First-principles data

[B2GP-PLYP-D3(BJ)//ωB97X-D3(BJ)] gaseous WFCl2, name: dichlorofluorotungsten (remark: not checked against measurements): vertical ionization energy = 8.52 eV, vertical electron affinity = 1.40 eV
[r2SCAN + SOC] YAgPb (space group P-62m, #189), r2SCAN-relaxed structure: mean Fermi velocity = 3.58 ×10⁵ m/s
[transition-state theory on r2SCAN+rVV10] clean ruthenium (0001) surface, reaction RuCp2 → C10H9Ru* + H* (by C-H scission; RuCp2 = bis(cyclopentadienyl)ruthenium) at a full inhibitor layer of bis(dimethylamino)dimethylsilane (bound by SiMe2(NMe2)2 → SiC6H17N2* + ½ H2; 1.9 per nm²), less one molecule per cell,, cell footprint 1.57 nm², gas pressure set to 10 Pa (remark: not checked against measurements; from a constrained structure, not a true saddle; the top may be a constrained point on the way into the layer; with estimated vibrations): Arrhenius activation energy of the reaction from the adsorbed state (250 °C) = 0.18 eV, log10 of the prefactor of the reaction from the adsorbed state in s⁻¹ (250 °C) = 12.3, log10 of the rate constant of the reaction from the adsorbed state in s⁻¹ (250 °C) = 10.5, log10 of the reverse rate constant in s⁻¹ (250 °C) = 2.0, log10 of the reaction probability per collision (250 °C) = 0.0
[HSE06 on r2SCAN+rVV10 geometries] ZrO2:Ba (Pca2₁, 3.12% cation-site substitution, 1.56% of O sites vacant for charge balance), epitaxially strained to the (111) plane of the polar phase at -3% biaxial strain, in its own lowest-energy orientation, single Zr31BaO63 SQS (remark: not checked against measurements): calculated band gap (counting any defect levels) = 5.24 eV
[harmonic transition-state theory on r2SCAN+rVV10//rev-vdW-DF2] Pt(CH2CHCH2)(ad) + H(ad) → Pt(ad) + CH3CHCH2(ad) on PtSi(011) (Si termination, b < a < c) (remark: the same calculation in rev-vdW-DF2 missed its lab check on barriers; the saddle is mainly another motion than the bond's breaking): log10 of the forward rate constant in s⁻¹ (200 °C, per site at unit coverages) = -5.7, log10 of the forward rate constant in s⁻¹ (300 °C, per site at unit coverages) = -2.4, log10 of the forward rate constant in s⁻¹ (400 °C, per site at unit coverages) = -0.1, log10 of the backward rate constant in s⁻¹ (300 °C, per site at unit coverages) = 3.1
[CCSD(T)//ωB97X-D3(BJ)] SnH⁻ formation by electron attachment to gas-phase Sn(O)H with loss of a neutral oxygen atom (remark: not checked against measurements): thermochemical threshold energy at 0 K = 2.38 eV
[PBE0-D3(BJ)/SMD//B3LYP-D4 with 12 explicit outer waters] the aqueous half-reaction [MoF(OH)3(H2O)2] + e⁻ ⇌ [MoF(OH)3(H2O)2]⁻ (remark: the method's mean absolute error on like measurements is 0.19 V): standard reduction potential vs SHE = -0.36 V
[PBE0-D3(BJ)/SMD//B3LYP-D4] the aqueous cleavage of the Si-O bond of Si(OH)2F-OH by H3PO4, 3 further explicit waters, etchant at 1 mol/L, associative path (remark: this method missed its lab check): Gibbs energy of the reactant complex relative to the separated reactants (25 °C) = 7.0 kJ/mol, Gibbs energy of the first transition state relative to the separated reactants (Si-O forms, 25 °C) = 35.9 kJ/mol, Gibbs energy of the first intermediate relative to the separated reactants (adduct, 25 °C) = 21.7 kJ/mol, Gibbs energy of the second intermediate relative to the separated reactants (adduct, 25 °C) = 33.4 kJ/mol, Gibbs energy of the third transition state relative to the separated reactants (Si-O breaks, 25 °C) = 42.4 kJ/mol, Gibbs energy of the product complex relative to the separated reactants (25 °C) = 7.0 kJ/mol
[optB88-vdW//r2SCAN+rVV10] clean tungsten (110) surface, reaction SiMe3Cl → C3H8ClSi* + H* (by C-H scission; SiMe3Cl = chlorotrimethylsilane), lateral cell area: 1.13 nm² (remark: not checked against measurements): reaction energy (from the separated reactants to the adsorbed products) = -1.33 eV
[ωB97M-V/C-PCM//B3LYP-D4] transformation of HBr plus InCl2(SbH2)(H2O) into InBrCl2(H2O) plus SbH3 under aqueous conditions, pure water as a continuum only, non-dissociated solutes at 1 mol/L (remark: checked against only a few measurements): Gibbs energy of reaction at 25 °C = -28.1 kJ/mol
[HSE06 (relaxed in HSE06)] N dopant at the O site of amorphous Ga-Zn-O with cation ratio Ga:Zn = 1:1, O site, original bond lengths 1.91 Å (Ga) and 1.98, 2.00, 2.02 Å (Zn) (remark: a learned potential made the glass; not checked against measurements, and a related check on crystals missed; one site in one model): transition level below conduction band (+1/0) = 0.73 eV, transition level below conduction band (0/-1) = 1.07 eV, transition level above valence band (+1/-1) = 1.70 eV, transition level above valence band (+1/0) = 1.87 eV, transition level above valence band (0/-1) = 1.52 eV
[B2GP-PLYP-D3(BJ)//ωB97X-D3(BJ)] gas-phase dissociative ionization e⁻ + RuCpH(CO)2 → RuCp(CO)2 + H⁺ + 2 e⁻ (remark: not checked against measurements): thermochemical threshold energy at 0 K = 16.76 eV
[harmonic transition-state theory on RPBE//rev-vdW-DF2] elementary step CHCCH* + O* → CHCC* + OH* on Mo(111): log10 of the forward rate constant in s⁻¹ (200 °C, per site at unit coverages) = 1.6, log10 of the forward rate constant in s⁻¹ (300 °C, per site at unit coverages) = 3.7, log10 of the forward rate constant in s⁻¹ (400 °C, per site at unit coverages) = 5.1, log10 of the backward rate constant in s⁻¹ (300 °C, per site at unit coverages) = 4.3
[CCSD(T)//ωB97X-D3(BJ)] BBr2⁺ formation from gas-phase BBr2I (e⁻ + BBr2I → BBr2⁺ + I + 2e⁻) (remark: not checked against measurements): thermochemical threshold energy at 0 K = 10.45 eV
[ωB97X-D3(BJ)] reactant complex (RC) of the protolysis TaCl5(g) + N2H4(g) → Ta(NH2NH)Cl4(g) + HCl(g), calculated as a singlet: Ta-Cl distance (bond that the reaction breaks) = 2.33 Å, Ta-Cl Mayer bond order (bond that the reaction breaks) = 1.09, H-N distance (bond that the reaction breaks) = 1.02 Å, H-N Mayer bond order (bond that the reaction breaks) = 0.98, Ta-N distance (bond that the reaction forms) = 2.33 Å, Ta-N Mayer bond order (bond that the reaction forms) = 0.53
[HSE06 (relaxed in HSE06)] interstitial hydrogen in amorphous indium gallium oxide (In:Ga = 1:2), mean over sites, EF = Ec, versus ½H2 (remark: a learned potential made the glass; not checked against measurements; some of its traps are shallow in r2SCAN, and may ionise in a larger cell): formation energy (charge -1) = 0.59 eV